Computed values

r2SCAN predicts that FeAl3 in Cmcm has an elastic constant C44 of 70.4 GPa, an elastic constant C55 of 113 GPa and an elastic constant C66 of 109 GPa.
r2SCAN predicts that Mg4Sb2O9 in #2 has an elastic constant C24 of -5.7 GPa, an elastic constant C25 of 0.4 GPa, an elastic constant C26 of 5.3 GPa, an elastic constant C34 of -14.9 GPa, an elastic constant C35 of 2.4 GPa and an elastic constant C36 of -2.1 GPa.
r2SCAN predicts that K2CeSi6O15 in #15 has an elastic constant C46 of -0.4 GPa.
r2SCAN+rVV10 gives LiPdCl4 in #2 an elastic constant C45 of -0.7 GPa, an elastic constant C46 of -0.2 GPa and an elastic constant C56 of 0.4 GPa.
r2SCAN+rVV10 predicts that C12H14Cl4N4O2Pt in #2 has an elastic constant C24 of 0.9 GPa, an elastic constant C25 of 0.1 GPa, an elastic constant C26 of 0.3 GPa, an elastic constant C34 of 3.6 GPa, an elastic constant C35 of -1.0 GPa and an elastic constant C36 of 5.7 GPa.
r2SCAN predicts that Ca2ZnAsP in #11 has an elastic constant C11 of 81.5 GPa, an elastic constant C12 of 46.4 GPa, an elastic constant C13 of 42.8 GPa, an elastic constant C22 of 111 GPa, an elastic constant C23 of 22.3 GPa and an elastic constant C33 of 92.1 GPa.
r2SCAN+U predicts that Mn3SiS2F6 in #5 has an elastic constant C44 of 38.8 GPa, an elastic constant C55 of 25.2 GPa, an elastic constant C66 of 27.2 GPa, an elastic constant C15 of 6.4 GPa, an elastic constant C25 of -3.7 GPa and an elastic constant C35 of 7.2 GPa.
r2SCAN predicts that Zr3Pd2In3 in #189 has an elastic constant C11 of 181 GPa, an elastic constant C12 of 88.5 GPa, an elastic constant C13 of 99.1 GPa, an elastic constant C33 of 133 GPa and an elastic constant C44 of 65.5 GPa.
r2SCAN+rVV10 gives Cd(CH4N2S)2(SCN)2·2H2O in P-1 an elastic constant C11 of 45.7 GPa, an elastic constant C12 of 8.1 GPa, an elastic constant C13 of 12.0 GPa, an elastic constant C22 of 25.0 GPa, an elastic constant C23 of 12.4 GPa and an elastic constant C33 of 34.5 GPa.
r2SCAN predicts that Ca2Cu2Al in #15 has an elastic constant C46 of 2.1 GPa.
r2SCAN predicts that Zr3C2O in #12 has an elastic constant C11 of 421 GPa, an elastic constant C12 of 116 GPa, an elastic constant C13 of 123 GPa, an elastic constant C22 of 429 GPa, an elastic constant C23 of 127 GPa and an elastic constant C33 of 401 GPa.
r2SCAN predicts that LaY2Pt2 in P4/mbm (remark: elastically unstable) has an elastic constant C11 of 90.5 GPa, an elastic constant C12 of 101 GPa, an elastic constant C13 of 67.4 GPa, an elastic constant C33 of 101 GPa, an elastic constant C44 of 24.7 GPa and an elastic constant C66 of 19.2 GPa.
r2SCAN gives Y2ScInC in #123 an elastic constant C11 of 195 GPa, an elastic constant C12 of 26.0 GPa, an elastic constant C13 of 43.1 GPa, an elastic constant C33 of 187 GPa, an elastic constant C44 of 77.3 GPa and an elastic constant C66 of 62.3 GPa.
r2SCAN+rVV10 gives C8H20Br2N2 in #14 an elastic constant C11 of 28.3 GPa, an elastic constant C12 of 10.7 GPa, an elastic constant C13 of 15.4 GPa, an elastic constant C22 of 35.4 GPa, an elastic constant C23 of 9.6 GPa and an elastic constant C33 of 25.9 GPa.
r2SCAN predicts that Ag12ZnAl6 in #148 has an elastic constant C15 of -16.9 GPa.
r2SCAN gives CaIrIn2 in Pnma an elastic constant C11 of 133 GPa, an elastic constant C12 of 73.5 GPa, an elastic constant C13 of 52.0 GPa, an elastic constant C22 of 125 GPa, an elastic constant C23 of 58.8 GPa and an elastic constant C33 of 104 GPa.
r2SCAN+U gives V6O7F5 in #1 an elastic constant C45 of 0.5 GPa, an elastic constant C46 of -4.1 GPa and an elastic constant C56 of 31.2 GPa.
r2SCAN gives RbSbB2O6 in #9 an elastic constant C11 of 84.5 GPa, an elastic constant C12 of 34.6 GPa, an elastic constant C13 of 79.7 GPa, an elastic constant C22 of 179 GPa, an elastic constant C23 of 24.7 GPa and an elastic constant C33 of 122 GPa.
r2SCAN predicts that La5Y2In in Fmm2 has an elastic constant C44 of 17.5 GPa, an elastic constant C55 of 18.4 GPa and an elastic constant C66 of 18.9 GPa.
r2SCAN+U gives Ba3Mo2O2(PO4)4 in #2 an elastic constant C45 of -1.4 GPa, an elastic constant C46 of -3.5 GPa and an elastic constant C56 of 3.5 GPa.
r2SCAN predicts that CaMoO4 in #141 has an elastic constant C11 of 151 GPa, an elastic constant C12 of 34.0 GPa, an elastic constant C13 of 46.9 GPa, an elastic constant C33 of 159 GPa, an elastic constant C44 of 25.8 GPa and an elastic constant C66 of 10.7 GPa.
r2SCAN gives Rh3Ge in I4/mcm an elastic constant C11 of 360 GPa, an elastic constant C12 of 165 GPa, an elastic constant C13 of 179 GPa, an elastic constant C33 of 385 GPa, an elastic constant C44 of 62.6 GPa and an elastic constant C66 of 85.0 GPa.
r2SCAN+rVV10 gives Ba2PdS3 in #71 an elastic constant C44 of 20.9 GPa, an elastic constant C55 of 18.3 GPa and an elastic constant C66 of 32.9 GPa.
r2SCAN+rVV10 predicts that Y3C2 in R-3m has an elastic constant C11 of 168 GPa, an elastic constant C12 of 46.8 GPa, an elastic constant C13 of 11.8 GPa, an elastic constant C33 of 89.5 GPa, an elastic constant C44 of 0.3 GPa and an elastic constant C14 of -2.2 GPa.
r2SCAN predicts that SrGaPO in #186 has an elastic constant C11 of 144 GPa, an elastic constant C12 of 51.3 GPa, an elastic constant C13 of 42.0 GPa, an elastic constant C33 of 107 GPa and an elastic constant C44 of 39.7 GPa.
r2SCAN predicts that Ag9Au2Zn in #123 has an elastic constant C11 of 133 GPa, an elastic constant C12 of 99.3 GPa, an elastic constant C13 of 102 GPa, an elastic constant C33 of 131 GPa, an elastic constant C44 of 44.4 GPa and an elastic constant C66 of 42.4 GPa.
r2SCAN gives LaRh3In2 in #191 an elastic constant C11 of 197 GPa, an elastic constant C12 of 90.2 GPa, an elastic constant C13 of 82.0 GPa, an elastic constant C33 of 211 GPa and an elastic constant C44 of 50.6 GPa.
r2SCAN+rVV10 gives C26H22MnN12 in #2 an elastic constant C24 of -1.4 GPa, an elastic constant C25 of 3.0 GPa, an elastic constant C26 of -1.3 GPa, an elastic constant C34 of 2.9 GPa, an elastic constant C35 of -4.4 GPa and an elastic constant C36 of 1.7 GPa.
r2SCAN predicts that Y8Si5As in I-4 has an elastic constant C11 of 153 GPa, an elastic constant C12 of 36.8 GPa, an elastic constant C13 of 33.8 GPa, an elastic constant C33 of 149 GPa, an elastic constant C44 of 36.4 GPa and an elastic constant C66 of 38.5 GPa.
r2SCAN+rVV10 gives LiCuGa2Te4 in I-4 an elastic constant C16 of 0.8 GPa.
r2SCAN+U predicts that Ca2CrMoO6 in P21/c has an elastic constant C46 of -2.1 GPa.
r2SCAN gives Cu8Zn3 in C2/m an elastic constant C46 of 0.2 GPa.